{"compound": "hydroxylated m-HfO2(-111) with terminal and bridging OH coverages of 2.3 and 2.3 nm⁻²", "system": "C atom (in C4H11O3Si; bonded to 2 H, O and C; one of 2 alike) of the adsorbed product of the step O-Si(OEt)3* + H2O → O-Si(OH)(OEt)2* + EtOH (earlier: Si(OEt)4 binds at O-H and loses OEt as EtOH), adsorbed at an areal density of 0.76/nm²", "method": "PBEsol ΔSCF on r2SCAN+rVV10 geometries", "remark": "its lab check passed, but had no case like this; the product may have lower forms", "BE(C 1s) relative to E_vac of the surface prior to adsorption (single-line experimental calibration) [eV]": 291.16}